ordered Hf$_{0.75}$Zr$_{0.25}$O$_2$ (space group P$\bar{4}$m2, tetragonal), (100) in-plane biaxial strain of -2.25% by PBE0-1/3 -> computed smallest direct gap 7.505 eV